When KTlAu2I4 (potassium thallium gold iodide) in I222, No. 23 is calculated with DFT (PBEsol), the cell volume per atom is 36.3 A^3/atom.

When NiBaTe2O8 in R-3, No. 148 (parallel (FM) spin order) is calculated with HLE16, the largest local spin magnetic moment μ_spin is 1.496 μ_B.

We ran DSH on C6H6N2O2Te in P-1, No. 2 (at a pressure of 2 GPa) and found that its calculated direct gap E_g,dir is 3.828 eV.

When Sc2CrNi9 intermetallic in P4/mmm, No. 123 is calculated with r2SCAN meta-GGA, the magnetic moment per atom is 0.08 Bohr magnetons per atom.